At the rev-vdW-DF2 level, SrGaAlS4 (P4/nbm) shows a hole effective mass (harmonic mean over directions) of 0.891 m₀.
According to rVV10, Zn4TeSe3 (I4mm) has a hole effective mass (harmonic mean over directions) of 0.293 m₀, a VRH shear modulus G of 15.52 GPa, a modulus of elasticity (Hill average) of 38.82 GPa, a highest Gamma-point phonon wavenumber of the calculated cell of 225.0 cm⁻¹, a mixing energy relative to ZnTe and ZnSe in the P4/nmm structure of 5.227 meV per atom and a Poisson's ratio from the Hill-averaged bulk and shear moduli of 0.251.
According to rVV10, a sheet of zirconium(IV) selenide (R-3m) (2 layers) has a hole effective mass (harmonic mean over directions) of 0.184 m₀.
At the DFT (r2SCAN) level, FrAuI2Cl (I4/mmm) shows a hole effective mass (harmonic mean over directions) of 0.205 m₀.
At the mBJ level, Ca3ZnTa4N4O8 (P-42m) shows a hole effective mass (harmonic mean over directions) of 0.451 m₀.
According to vdW-DF-C09, Cs2TaVCl12 (P2/m) (remark: doubtful: it relaxed to a cell whose proportions differ from the given one's by over 8%) has a hole effective mass (harmonic mean over directions) of 1.811 m₀, a highest Gamma-point phonon wavenumber of the calculated cell of 383.2 cm⁻¹ and a mixing energy relative to CsVCl6 and CsTaCl6 in the C2/m structure of 2.412 meV per atom.
According to r2SCAN+D3(BJ), Be4Si4SbNAs6 (P1) (remark: doubtful: the gap is so narrow that the bands may be inverted) has a hole effective mass (harmonic mean over directions) of 0.244 m₀.
At the r2SCAN+D3(BJ) level, Ta2NbSe6H3 (Cm) shows a hole effective mass (harmonic mean over directions) of 0.963 m₀, a VRH shear modulus G of 34.79 GPa, a modulus of elasticity (Hill average) of 86.01 GPa, a mixing energy relative to TaSe2H and NbSe2H in the R3m structure of -0.721 meV per atom and a Poisson's ratio from the Hill-averaged bulk and shear moduli of 0.236.